{"formula": "Re_n cluster (n = 6) on a clean wurtzite ZnO(10-10) slab", "case": "not reacted with the substrate", "xc": "r²SCAN+rVV10", "remark": "this method missed its lab check; a larger cell may hold a lower, longer shape; rests on an intact structure that is metastable against reacting with the surface", "energy of the heaped or upright form less the flat-lying form [eV]": -0.75}
{"formula": "a 5-atom Fe cluster on bare Si(100), with buckled dimers (p(2×2))", "case": "unreacted with the surface", "xc": "rev-vdW-DF2", "remark": "the same calculation in r2SCAN+rVV10 missed its lab check; an atom lies within the surface; rests on an intact structure that is metastable against reacting with the surface; the flat form isn't level", "energy of the heaped or upright form less the flat-lying form [eV]": 0.66}
{"formula": "manganese cluster containing 4 atoms, supported on rhodium(111)", "case": "not reacted with the substrate", "xc": "RPBE", "remark": "the same calculation in r2SCAN+rVV10 missed its lab check", "energy of the heaped or upright form less the flat-lying form [eV]": 1.67}
{"formula": "a 3-atom Al cluster on monolayer MoTe2", "case": "unreacted with the surface", "xc": "r²SCAN+rVV10", "remark": "this method missed its lab check; the program warned about an electronic state; the heaped form may be barely stable, or a saddle", "energy of the heaped or upright form less the flat-lying form [eV]": 0.39}